Computed values

PtAg2Cu [Cmmm], on the lattice of PtPd2Cu; HISS; density of states within about 0.2 eV of the Fermi energy: 0.234 states/eV per atom; average band velocity magnitude at EF: 10.58 10⁵ m/s